Simulation summary

| crystal | space group | system | functional | remark | γ_surf [J m⁻²] |
|---|---|---|---|---|---|
| Y6Ga2Al | P-62m | (10-10) surface, 6.7 Å film | hybrid DFT (HSE06) | doubtful: it includes the strain energy of another functional's geometry | 1.06 |
| SrRh2O6 | P-31m, No. 162 | (11-20)-oriented surface, 7.8 Å film | hybrid DFT (HSE06) | doubtful: it includes the strain energy of another functional's geometry | 0.88 |
| HfMoSi4 | P4/mmm, No. 123 | (1 1 0)-oriented surface, 4.5 Å film | hybrid DFT (HSE06) | doubtful: it includes the strain energy of another functional's geometry | 1.88 |
| CaLaNiCu | Amm2, No. 38 | (1 1 0)-oriented surface, 5.7 Å film | DFT (r2SCAN) | - | 0.64 |
| Sc4Ir2Pt | R-3m, No. 166 | (10-11)-oriented surface, 11.5 Å film | DFT (r2SCAN) | - | 1.77 |
| RuZn2Si | P63/mmc, No. 194 | (10-10)-oriented surface, 3.4 Å film | hybrid DFT (HSE06) | doubtful: it includes the strain energy of another functional's geometry | 1.62 |
| BaPt2GeBi | P21/m, No. 11 | (1 0 0)-oriented surface, 9.5 Å film | hybrid DFT (HSE06) | doubtful: it includes the strain energy of another functional's geometry | 0.63 |
| RuAl2 | I4/mmm, No. 139 | (1 0 1)-oriented surface, 5.9 Å film | DFT-PBEsol | - | 2.49 |
| Nb2MoGe6 | C222 | (001) surface, 13.4 Å film | PET-OMat-S (machine-learned potential) | - | 1.31 |
| VWGe4 | P4/mmm | (101) surface, 9.1 Å film | DFT-PBEsol | - | 1.83 |
| Ca2Pd2Bi | C2/c, No. 15 | (0 1 0)-oriented surface, 5.6 Å film | MACE-MPA-0 (machine-learned potential) | - | 0.64 |
| UOSe | P4/nmm, No. 129 | (1 0 0)-oriented surface, 5.7 Å film | DFT (r2SCAN) | doubtful: it includes the strain energy of another functional's geometry | 0.83 |
| Fe4CoPt2Ni | P4mm, No. 99 | (1 1 0)-oriented surface, 3.8 Å film | hybrid DFT (HSE06) | doubtful: it includes the strain energy of another functional's geometry | 2.10 |
| ScCuIn | P63/mmc | (11-20) surface, 4.5 Å film | DFT-PBEsol | - | 1.38 |
| Zn3S2Se | P3m1, No. 156 | (11-20)-oriented surface, 5.8 Å film | TPSS | doubtful: it includes the strain energy of another functional's geometry | 0.38 |
| Co3Cu4 | I4mm, No. 107 | (1 0 0)-oriented surface, 6.2 Å film | r2SCAN+rVV10 | doubtful: it includes the strain energy of another functional's geometry | 2.42 |
| RuAl6Si2 | P-62m, No. 189 | (10-10)-oriented surface, 5.8 Å film | HISS | doubtful: it includes the strain energy of another functional's geometry | 0.96 |
| AgCuSn | I4/mmm, No. 139 | (1 0 0)-oriented surface, 4.1 Å film | BEEF-vdW | doubtful: it includes the strain energy of another functional's geometry | 0.64 |
| CaPtAl | Pbcm, No. 57 | (0 1 0)-oriented surface, 7.5 Å film | hybrid DFT (HSE06) | doubtful: it includes the strain energy of another functional's geometry | 1.33 |
| Sr4Mg3Al | P4/mmm, No. 123 | (1 1 0)-oriented surface, 5.7 Å film | DFT-PBEsol | - | 0.53 |
| ScAg8Zn2 | C2/m, No. 12 | (1 1 0)-oriented surface, 7.9 Å film | DFT (r2SCAN) | - | 1.24 |
| Fe3Pt2Ni | C2/m, No. 12 | (0 1 0)-oriented surface, 7.9 Å film | r2SCAN+rVV10 | doubtful: it includes the strain energy of another functional's geometry | 2.48 |
| Mg3VRh4 | R-3m, No. 166 | (10-10)-oriented surface, 3.7 Å film | HISS | doubtful: it includes the strain energy of another functional's geometry | 2.03 |
| IrCo4Al5 | Cmmm, No. 65 | (0 1 0)-oriented surface, 10.1 Å film | DFT (r2SCAN) | - | 2.45 |
| ordered Cd0.8Hg0.2S0.8Te0.2 | Imm2, No. 44 | (1 0 0)-oriented surface, 4.2 Å film | DFT-PBEsol | - | 0.29 |
| SrMg2Ag2Sn2 | R-3m, No. 166 | (10-10)-oriented surface, 5.4 Å film | DFT (r2SCAN) | - | 0.86 |
| YSc2Ni3 | P4/mmm, No. 123 | (1 1 0)-oriented surface, 6.8 Å film | DFT (LDA) | doubtful: it includes the strain energy of another functional's geometry | 1.50 |
| TiNbWAl | P4mm, No. 99 | (1 1 0)-oriented surface, 6.9 Å film | r2SCAN+D3(BJ)-ATM | - | 2.66 |
| FeNiSe4 | P21/c | (010) surface, 11.6 Å film | DFT (r2SCAN) | doubtful: it includes the strain energy of another functional's geometry | 0.51 |
| ordered LiBa0.5Sr0.5Sb | P-3m1, No. 164 | (11-20)-oriented surface, 7.2 Å film | r2SCAN+D3(BJ)-ATM | - | 0.79 |
| Nb5Fe | Cmmm | (100) surface, 6.8 Å film | DFT (r2SCAN) | doubtful: it includes the strain energy of another functional's geometry | 2.21 |
| In2Al | C2/c | (001) surface, 13.3 Å film | WC | doubtful: it includes the strain energy of another functional's geometry | 0.60 |